DFT results

1. gas-phase dissociation BMe3(NMe3)⁺ → BMe3⁺ + NMe3: ωB97M-V//ωB97X-D3(BJ) (remark: not checked against measurements) dissociation energy at 0 K 2.31 eV
2. RuAl [Pm-3m, No. 221], F at an interstitial site, most stable position, F coordination: 2 Al + 2 Ru, F source: F2(g): r2SCAN (remark: not checked against measurements) solution energy (without zero-point energy) 0.88 eV, solution energy (with zero-point energy) 0.91 eV
3. anatase TiO2, Cu-for-Ti substitution, spin-3/2 center with charge 0 and roughly C_2v symmetry: r2SCAN on HSE06 geometries (remark: a lower, rearranged state exists) net spin on all the Cu atoms 1.02 electrons, net spin on all the O atoms 1.99 electrons, net spin on all the Ti atoms -0.01 electrons
4. bare Ru(0001), reaction Hf(NMe2)4 → Hf(NMe2)3* + NMe2* (Hf(NMe2)4 = tetrakis(dimethylamido)hafnium) at a full inhibitor layer of benzenethiol (bound by PhSH → C6H5* + S* + ½ H2; 1.9 per nm²), 1.57 nm² cell, gas at 10 Pa: transition-state theory on r2SCAN+rVV10 (remark: not checked against measurements; an unconfirmed saddle; the inhibitors move aside, over an unknown barrier; with estimated vibrations) log10 of the prefactor of the reaction from the adsorbed state in s⁻¹ (250 °C) 8.6, log10 of the rate constant of the reaction from the adsorbed state in s⁻¹ (250 °C) -12.3